{"formula": "(2×1) Ge(100) with one fluorine atom chemisorbed on each atom of the surface dimers", "case": "etch step (*Ge)2GeF2 + H(g) → (*Ge)GeHF2 + *Ge• (H• breaking the Ge-Ge back bond; once the site has reacted with 1 F2), in-plane cell area of 1.28 nm²", "xc": "HSE06-D3(BJ)//r2SCAN+rVV10 with a ωB97M-V cluster correction", "remark": "not checked against measurements", "reaction energy from separated reactants to product [eV]": -1.40}
{"formula": "Mo", "sg": "Im-3m", "case": "solute Bi on the (110) surface, unreconstructed, with the step along [1-11], on the vicinal (5 4 -1) surface with terraces 11.5 Å wide, one Bi per 8.1 Å of step", "xc": "RPBE on rescaled PBEsol geometries", "remark": "the same calculation in r2SCAN+rVV10 missed its lab check", "E_terrace − E_step (total energies at the most stable site of each kind, positive if the step is preferred) [eV]": 0.48, "change in step energy per unit length on moving Bi from the terrace to the step [meV/Å]": -58, "log10 enrichment factor of the preferred step site over the preferred terrace site from dilute-limit Boltzmann statistics at 25 °C": 8.0, "log10 enrichment factor of the preferred step site over the preferred terrace site from dilute-limit Boltzmann statistics at 200 °C": 5.1, "log10 enrichment factor of the preferred step site over the preferred terrace site from dilute-limit Boltzmann statistics at 400 °C": 3.6}
{"formula": "alpha-quartz SiO₂", "sg": "P3₂21", "case": "(Al_{Si}–Sn_{Si}) defect complex, total spin moment of 1 μB in the 0 charge state and 0 μB in the -1 charge state", "xc": "HSE06", "remark": "the pair isn't bound at some charges; such energies were too low in their lab check", "vertical emission energy for radiative capture of an electron by the defect in charge state 0 [eV]": 5.01, "vertical photoionisation energy for electron release from charge state -1 [eV]": 7.22, "photon energy of vertical emission on hole capture at charge -1, if radiative [eV]": 0.60, "vertical photoionization energy for hole emission from charge state 0 [eV]": 2.82}
{"formula": "the product complex of the gas-phase abstraction Pt(MeCp)(CH3)3 + O → Pt(cyclo[C(CH2)CHCHCHCH])(CH3)3 + OH", "case": "triplet", "xc": "r2SCAN-D4//ωB97X-D3(BJ)", "remark": "not checked against measurements", "H − H(separated reactants) at 298 K [kJ/mol]": -92.2}
{"formula": "bare Ta(110) substrate", "case": "ordered monolayer of the phosphonic acid C6H7O3P (R-PO(OH)2 → RPO3H* + ½ H2, R = phenyl)", "xc": "r2SCAN+rVV10 on rev-vdW-DF2 geometries", "remark": "not checked against measurements; a small difference, which magnifies errors; at one density or more, a ring has leant over, and binds through its carbons; at one density or more, a proton has passed between the heads, so the equation gives their average form", "differential reaction energy per molecule from 3.72 to 4.35 molecules/nm² (negative = favorable) [eV]": -1.5}
{"formula": "surface reaction RhH(CO)₄_ads → RhH(CO)₃_ads + CO_ads on Rh(111) with a H precoverage of 9.9 × 10¹⁴ atoms/cm²", "case": "A = 1.01 nm²", "xc": "RPBE//rev-vdW-DF2", "remark": "an adsorbed state may be short-lived; it may split as it lands; the top lies below the separated reactants or products", "ETS − EIS, with the adsorbed reactant as initial state [eV]": -0.01}
{"formula": "bare AlN(10-10)", "case": "ordered monolayer of the alcohol C8H18O (R-OH → RO* + H*, R = octyl, H* on a surface anion), 2.59 molecules per nm², 2 per cell", "xc": "r2SCAN+rVV10 on rev-vdW-DF2 geometries", "remark": "not checked against measurements", "energy change per molecule on reaction of the gas with the uncoated surface (negative if energy is released) [eV]": -3.93}
{"formula": "reaction Ru(cymene)(tmm)* → Ru(cyclo[C(CH(CH3)2)CHCHC(CH2)CHCH])(tmm)* + H* on Ru(0001) precovered with 7.5 O per nm²", "case": "1.59 nm² cell, cymene: p-cymene, tmm: trimethylenemethane", "xc": "harmonic transition-state theory on RPBE//rev-vdW-DF2", "remark": "the barrier may be too high, as the path starts above the reactants' lowest state; any barrier to entering the layer is left out; may be too fast, as any rise to the separated fragments isn't counted", "log10 of the reactive uptake coefficient at 300 °C, excluding site blocking by the layer": -24.2}
{"formula": "layered hexagonal AlN alloyed with Ca and Zr (16.7% and 16.7% of the cation sublattice, respectively), flat layers imposed", "case": "pinned to the wurtzite polymorph's (0001) surface mesh, biaxial in-plane strain of +2%, cation disorder from a single Al₃₂Ca₈Zr₈N₄₈ SQS", "xc": "r2SCAN+rVV10", "ECN(Al)": 3.7, "mean bond distance of Al to its bonded neighbours [Å]": 1.903, "ECN(Ca)": 4.6, "mean bond distance of Ca to its bonded neighbours [Å]": 2.235, "ECN(Zr)": 4.4, "mean bond distance of Zr to its bonded neighbours [Å]": 2.083}
{"formula": "N on O's site with added H near the interface of amorphous SiO2 on β-Ga2O3(-201)", "case": "depth 3.1 Å in β-Ga₂O₃ (from interface 1)", "xc": "r²SCAN", "remark": "one site in one model; not checked against measurements", "binding energy (positive if bound) relative to interstitial H 5.2 Å into the β-Ga2O3 (Fermi level at mid-gap of β-Ga2O3) [eV]": 0.69, "binding energy (positive if bound) relative to interstitial H 5.2 Å into the β-Ga2O3 (Fermi level at the CBM of β-Ga2O3) [eV]": 0.69}
{"formula": "Pt", "sg": "Fm3̄m", "case": "interstitial iodine (Iᵢ) diffusion, kick-out path with I replacing Pt, in 1 bar HI + 1 bar H₂, treated as a dilute solid solution with no compound precipitation", "xc": "RPBE + harmonic transition-state theory on rescaled r2SCAN geometries and vibrations", "remark": "not checked against measurements; run without spin, though r2SCAN would give the crystal moments; the small cell strains the interstitial, raising its energy; the small cell strains the saddle, raising its energy; one saddle of the network is mostly a move of host atoms, with an assumed prefactor", "log₁₀ of the permeability Φ (atoms m⁻¹ s⁻¹) at 100 °C": -86.2, "log₁₀ of the permeability Φ (atoms m⁻¹ s⁻¹) at 400 °C": -39.9, "log₁₀ of the permeability Φ (atoms m⁻¹ s⁻¹) at 800 °C": -18.3}
{"formula": "cubic Y₂O₃", "sg": "Ia3̄", "case": "(F_{O}–Ge_{Y}) defect complex, charge -1, spin 1/2, on the Y site with 6 O at a mean 2.28 Å, about C1 symmetry, nucleus: F with 3 Y at 2.20 to 2.38 Å, part of the defect, 2.93 Å from the atom with the most spin", "xc": "DD-PBE0 on HSE06 geometries", "¹⁹F isotropic hyperfine interaction A_iso [MHz]": -28.7, "anisotropic hf coupling A_aniso of ¹⁹F (A∥ = A_iso + 2A_aniso) [MHz]": -4.06, "atomic spin population (Voronoi partitioning) [electrons]": 0.004}
{"formula": "Cl/Si₀.₅Ge₀.₅(100)-(2×1) with two Cl per dimer, one on each atom", "case": "O atom (bonded to 2 Si of the surface) of reacted N2O (split into N2 (with no bond to the surface) and O (on Si)), 0.82 nm⁻² coverage", "xc": "r2SCAN ΔSCF on r2SCAN+rVV10 geometries", "remark": "one random arrangement of the alloy; other products may be lower", "BE(O 1s) relative to E_vac of the surface prior to adsorption (single-line experimental calibration) [eV]": 537.17}
{"formula": "Mg3CdTe4", "sg": "P-43m", "case": "Zr on Mg's site, an ordered alloy", "xc": "DD-RSH-CAM", "nearest-neighbour distance dNN of Zr (neighbour: Te), charge +2 [Å]": 2.76, "off-centre displacement of the Zr atom at charge +2 [Å]": 0.01, "nearest-neighbour distance dNN of Zr (neighbour: Te), charge +1 [Å]": 2.81, "off-centre displacement of the Zr atom at charge +1 [Å]": 0.01, "nearest-neighbour distance dNN of Zr (neighbour: Te), charge 0 [Å]": 2.87, "off-centre displacement of the Zr atom at charge 0 [Å]": 0.00}
{"formula": "bilayer of α-In2Se3-type Al2Se3 (fourfold side up) on α-In2Se3-type Al2Se3 (fourfold side down) sliding from AbBcA BcAaB to AbBcA CaBbC stacking", "case": "site order: bottom to top, uppercase = anion", "xc": "optB86b-vdW", "remark": "not checked against measurements; sensitive to the choice of valence shells; a change to the β form may be easier than sliding", "sliding barrier (out of AbBcA BcAaB stacking) [meV per unit cell]": 20.64, "sliding barrier per area (out of AbBcA BcAaB stacking) [meV/Å²]": 1.685, "sliding barrier (out of AbBcA CaBbC stacking) [meV per unit cell]": 10.55}
{"formula": "Si-Si cleavage step of SiGe etching by aqueous HF (modeled with the Si(OH)₃-Si(SiH₃)(GeH₃)₂ cluster)", "case": "explicit solvation by 3 further H2O, 1 mol dm⁻³ etchant, by an associative mechanism", "xc": "r2SCAN-D4/SMD//B3LYP-D4", "remark": "this method missed its lab check; in ωB97M-V/SMD it lies below a neighboring minimum, so is no barrier from that side", "Gibbs energy ΔG of transition state 3 (hydrogen transfer step) with respect to infinitely separated reactants at 25 °C [kJ/mol]": 19.8}
{"formula": "In2O3 (Ia-3) with Br on 4.17% of the O sites (1.9×10²¹ cm⁻³)", "case": "periodic array of neutral dopants, at the undoped r2SCAN lattice, no spin-orbit coupling", "xc": "TASK on r2SCAN geometries", "remark": "not checked against measurements", "theoretical center of gravity of the in-gap impurity band relative to the valence-band maximum [eV]": 0.12, "theoretical onset of the in-gap impurity band (VBM set to zero) [eV]": 0.06, "theoretical in-gap impurity band top (VBM = 0) [eV]": 0.17, "fractional occupation of the impurity band in the band gap [%]": 100, "degree of localisation on Br of the impurity band in the gap [%]": 12, "weight of the in-gap impurity band on the neighbors of Br [%]": 2}
{"formula": "reactant complex of the gas-phase ligand exchange AlHF2 + AlH3 → AlH2F + AlH2F", "case": "in the singlet electronic state", "xc": "r2SCAN-D4//ωB97X-D3(BJ)", "remark": "not checked against measurements", "H − H(separated reactants) at 298 K [kJ/mol]": -133.8}
{"formula": "As-vacancy defect close to the HfO₂-on-GaAs(001) interface (GaAs termination: Ga)", "case": "7.6 Å into the GaAs from interface 1, the upper cation-terminated (001) face of GaAs against HfO2, at a site bonded to 4 Ga, Fermi level at the VBM of GaAs, against grey As", "xc": "r²SCAN", "remark": "one site in one model; includes a wider rearrangement of the stack; not checked against measurements", "defect formation energy in charge state -2 [eV]": 4.95}
{"formula": "gas-phase protolysis WH2Cp2 + HBr → WHCp2Br + H2", "xc": "transition-state theory with Eckart tunneling on ωB97M-V//ωB97X-D3(BJ)", "remark": "this method missed its lab check on rates", "decadic logarithm of the fraction of reactive collisions in the infinite-pressure limit at 100 °C": -16.8, "decadic logarithm of the fraction of reactive collisions in the infinite-pressure limit at 200 °C": -13.9, "decadic logarithm of the fraction of reactive collisions in the infinite-pressure limit at 300 °C": -12.1, "decadic logarithm of the fraction of reactive collisions in the infinite-pressure limit at 400 °C": -10.8}
{"formula": "amorphous In-Ga-Zn-O (In:Ga:Zn = 1:3:6)", "case": "O atom (bonded to 2 Ga and 2 Zn; 2.55 Å from the defect) at an O vacancy holding two H (charge 0; as two H on metals; the missing O was bonded to 2 Ga and 1 Zn; nearest metals Ga at 1.8 Å, Ga at 1.9 Å, Zn at 2.5 Å, Ga at 2.6 Å and Zn at 3.2 Å)", "xc": "LAK on r2SCAN geometries", "remark": "such values missed their lab check; a learned potential made the glass", "NQCC C_Q for ¹⁷O [MHz]": 2.13}
{"formula": "Mg1 O1", "case": "Ti_{Mg} center, charge 0, spin 1, about C2h symmetry, nucleus: O with 5 Mg at 2.07 to 2.12 Å and 1 Ti at 2.14 Å, 2.14 Å from the atom with the most spin, mean of 4 alike", "xc": "r2SCAN on HSE06 geometries", "oxygen-17 quadrupole coupling constant (QCC) [MHz]": 0.51, "atomic spin population (Voronoi partitioning) [electrons]": 0.034}
{"formula": "third activated complex of the reaction in which an aqueous HF₂⁻ ion breaks the hafnium–oxygen bond of the HfO₂ model compound Hf(OH)₃-OHf(OH)₃", "case": "4 further explicit waters, etchant at 1 mol/L, a path on which the metal first binds the new group; at this point: Hf-O breaks", "xc": "B3LYP-D4/C-PCM", "d(Hf–O) for the bond to the leaving group [Å]": 2.940, "magnitude of the imaginary wavenumber [1/cm]": 101}
{"formula": "transition state for conversion of SiF₂I₂ and HI into SiFI₃ and HF by homogeneous vapor-phase protonolysis", "case": "reaction path with 2S+1 = 1", "xc": "ωB97X-D3(BJ)", "length of the breaking Si–F bond [Å]": 1.87, "bond order (Mayer) of the Si–F bond undergoing cleavage": 0.61, "length of the breaking H–I bond [Å]": 2.00, "bond order (Mayer) of the H–I bond undergoing cleavage": 0.38, "forming Si–I bond length [Å]": 2.75, "Mayer bond order of the developing silicon–iodine bond": 0.71}
{"formula": "gaseous YEt2(NH2)⁺", "case": "doublet, rearranged, cation of: amidodiethylyttrium", "xc": "ωB97X-D3(BJ)", "Y-C distance (min.) [Å]": 2.252, "Y-N internuclear distance [Å]": 2.077}
{"formula": "amorphous InGaO_x (In/Ga = 1/5)", "case": "Ga atom (bonded to 5 O; 3.99 Å from the defect) at an O vacancy holding two H (charge +2; as one H on metal and a hydroxyl; the missing O was bonded to 3 Ga; nearest metals Ga at 1.8 Å, Ga at 2.1 Å, Ga at 2.1 Å, Ga at 3.1 Å and Ga at 3.6 Å)", "xc": "r²SCAN", "remark": "such values missed their lab check; a learned potential made the glass; the sign means little, as η is near 1", "⁷¹Ga quadrupole coupling constant (C_Q) [MHz]": -12.5, "ηQ": 0.94}
{"formula": "hydroxylated monoclinic HfO₂(1̄11) surface (2.3 terminal OH/nm², 2.3 bridging OH/nm²)", "case": "surface Hf atom (bonded to 6 O, and to N of the adsorbate; 1.5 Å below the adsorbate-free surface's top heavy atom; one of 2 alike) beside the adsorbed product of the step O-Hf(NEtMe)3* + O → O-Hf(NEtMe)2(NMeCHMe)* + OH (earlier: Hf(NEtMe)4 binds at O-H and loses NEtMe as HNEtMe), 0.76 nm⁻² coverage", "xc": "r2SCAN ΔSCF on r2SCAN+rVV10 geometries", "remark": "its lab check passed, but had no case like this; its calibration, in a metal, may not carry over; the product may have lower forms; less sure, as electrons probably drifted into a level that the hole pulls down; less sure for a transition metal in a compound", "BE(Hf 4f7/2) relative to E_vac of the surface prior to adsorption (single-line experimental calibration) [eV]": 21.16}
{"formula": "β-Si₃N₄(0001) functionalized with 6.0 OH and 6.0 NH per square nanometer", "case": "reaction O-H* + Si2Cl6 → O-Si(SiCl3)Cl2* + HCl (first ligand exchange; SiCl3 = trichlorosilyl), simulation cell of area 1.50 nm²", "xc": "HSE06-D3(BJ)//r2SCAN+rVV10", "remark": "one edge is a state of the slab's back", "theoretical thin-slab Eg including surface states prior to reaction [eV]": 5.01, "slab HOMO energy vs. vacuum before reaction [eV]": -7.26, "energy of the slab's lowest unoccupied state relative to the vacuum level before reaction [eV]": -2.25, "theoretical thin-slab Eg including surface states after reaction and desorption of any gaseous byproduct [eV]": 5.00, "top of the slab's occupied states referenced to vacuum after the step once any gaseous product has left [eV]": -7.14, "E_LUMO of the reacted slab vs. vacuum (any gas-phase product removed) [eV]": -2.14}
{"formula": "ordered Hf₀.₅Zr₀.₅O₂", "sg": "Pc", "case": "(C_{O}–Hᵢ) defect complex, O site, 2 Hf + 1 Zr neighbours at a mean 2.11 Å, net moment 1 μB at charge 0 and 0 μB at charge -1, metastable form at charge -1", "xc": "HSE06", "remark": "one charge is never the lowest (negative U); the host also self-traps holes; such values missed their lab check", "free-to-bound emission linewidth at 0 K (hole capture in charge state -1) [eV]": 0.49}
{"formula": "c-BN", "case": "Ni_{B} center, charge -1, spin 1, about Cs symmetry, nucleus: B with 4 N at 1.49 to 1.59 Å, 2.56 Å from the atom with the most spin", "xc": "r2SCAN on HSE06 geometries", "remark": "in a test radical the isotropic part was over 25% off the all-electron value", "¹¹B isotropic HFCC [MHz]": 3.97, "b(¹¹B) (A∥ = a + 2b) [MHz]": 1.22}
{"formula": "a-HfO₂/a-In₃GaZn₂O₈ stack", "case": "Hf atom (bonded to 5 O at 1.99 to 2.18 Å and 1 Zn at 3.06 Å; 2.0 Å from the defect's centre; at the interface) at an O vacancy (charge 0; 0.1 Å into the amorphous HfO2 from the interface) in a stack", "xc": "HSE06", "remark": "one small model of the interface", "ground-state intrinsic atomic orbital (IAO) charge on the hafnium atom [e]": 1.24}
{"formula": "interstitial hydrogen in amorphous gallium zinc oxide (Ga:Zn = 1:1)", "case": "simulation cell of 162 atoms, sample ID 7", "xc": "HSE06 + transition-state theory with r2SCAN prefactors", "remark": "a learned potential made the glass; the activation energy is too high, to judge by measurements", "log₁₀(D / cm² s⁻¹) in charge state +1 at 100 °C": -17.3, "log₁₀(D / cm² s⁻¹) in charge state +1 at 200 °C": -14.1, "log₁₀(D / cm² s⁻¹) in charge state +1 at 300 °C": -12.0, "log₁₀(D / cm² s⁻¹) in charge state +1 at 400 °C": -10.6}